First-principles data

With DFT-PBEsol, we obtain for Y$_{2}$Sc$_{2}$AlN$_{5}$ (Immm, orthorhombic) a bulk modulus of 189 GPa.